DFT results

rhombohedral Au$_2$Cu$_3$ (space group R$\bar{3}$m, no. 166), (0001) surface, 3.6 Å film by DFT (PBEsol) -> surface energy 1.5 J/m²; vs experiment: Cu0.6Au0.4 (alloy): mean surface energy 0.93 J/m² (1123 K)
orthorhombic Ag$_5$Sn (space group Cmmm, no. 65), (100) surface, 8.4 Å film by r2SCAN+D3(BJ) (remark: doubtful: it includes the strain energy of another functional's geometry) -> surface energy 1.2 J/m²
rhombohedral Zr$_4$C$_3$P (space group R$\bar{3}$m, no. 166), (11$\bar{2}$0) surface, 6.7 Å film by DFT (PBEsol) -> surface energy 2.8 J/m²
Pd2SnSe3 (space group P-3m1), (0001) surface, 15.0 Å film by PET-OMat-S (machine-learned potential) -> surface energy 0.2 J/m²
monoclinic TiTa$_2$W$_2$Mo$_4$ (space group C2/m, no. 12), (100) surface, 19.2 Å film by EAM (force field) -> surface energy 2.7 J/m²
orthorhombic La$_4$GeP$_2$ (space group Cmcm, no. 63), (110) surface, 8.1 Å film by DFT-LDA (remark: doubtful: it includes the strain energy of another functional's geometry) -> surface energy 1.1 J/m²
orthorhombic TiMo (space group Pmmn, no. 59), (001) surface, 8.9 Å film by HSE06 hybrid DFT (remark: doubtful: it includes the strain energy of another functional's geometry) -> surface energy 2.4 J/m²
PdNiIn3 (space group P-3m1), (10-10) surface, 15.4 Å film by PET-OMat-S (machine-learned potential) -> surface energy 1.0 J/m²
monoclinic Sr$_2$Pd$_2$In$_3$ (space group C2/m, no. 12), (001) surface, 7.0 Å film by rMS-RPBEl (remark: doubtful: it includes the strain energy of another functional's geometry) -> surface energy 0.8 J/m²
monoclinic Sc$_3$Te$_2$S$_2$ (space group C2/m, no. 12), (010) surface, 9.4 Å film by r2SCAN+SOC (remark: doubtful: it includes the strain energy of another functional's geometry) -> surface energy 0.7 J/m²
SrAs (space group Immm), (100) surface, 13.7 Å film by r2SCAN+D3(BJ) -> surface energy 0.8 J/m²
Y3C (space group R-3m), (11-20) surface, 7.1 Å film by r2SCAN meta-GGA -> surface energy 1.1 J/m²
monoclinic Rb$_2$ZrCl$_2$I$_4$ (space group C2/m, no. 12), (001) surface, 12.8 Å film by sX-LDA (remark: doubtful: it includes the strain energy of another functional's geometry) -> surface energy 0.1 J/m²
Sc6Ru5Co (space group Immm), (001) surface, 6.7 Å film by MACE-MPA-0 (machine-learned potential) -> surface energy 1.9 J/m²
tetragonal TiPt$_3$ (space group I4/mmm, no. 139), (100) surface, 3.9 Å film by PET-OMAD-S (machine-learned potential) -> surface energy 2.3 J/m²
thortveitite-type Sc2Ge2O7 (space group C2/m), (110) surface, 15.4 Å film by r2SCAN+D3(BJ)-ATM (remark: doubtful: it includes the strain energy of another functional's geometry) -> surface energy 1.1 J/m²
Pt4Cu (space group R-3m), (10-11) surface, 9.4 Å film by MEAM (force field) -> surface energy 2.0 J/m²
tetragonal CsRbH$_2$Cl$_4$ (space group I422, no. 97), (100) surface, 3.6 Å film by HSE06 hybrid DFT -> surface energy 0.1 J/m²
orthorhombic BaZnOS (space group Pca2$_1$, no. 29), (100) surface, 12.5 Å film by HSE06 hybrid DFT -> surface energy 0.3 J/m²
monoclinic Ca$_2$Ta$_2$O$_7$ (space group C2/m, no. 12), (110) surface, 16.3 Å film by HSE06 hybrid DFT -> surface energy 0.8 J/m²
hexagonal VAl$_5$ (space group P6$_3$22, no. 182), (10$\bar{1}$0) surface, 12.6 Å film by DFT-LDA (remark: doubtful: it includes the strain energy of another functional's geometry) -> surface energy 1.8 J/m²
monoclinic Hf$_2$Co$_3$Si$_4$ (space group P2$_1$/c, no. 14), (001) surface, 7.2 Å film by DFT (PBEsol) -> surface energy 2.5 J/m²
tetragonal RuRhCo (space group I4mm, no. 107), (110) surface, 9.3 Å film by BEEF-vdW (remark: doubtful: it includes the strain energy of another functional's geometry) -> surface energy 2.6 J/m²
monoclinic Ba$_3$In$_2$As$_4$ (space group C2/m, no. 12), (110) surface, 12.5 Å film by r2SCAN meta-GGA -> surface energy 0.5 J/m²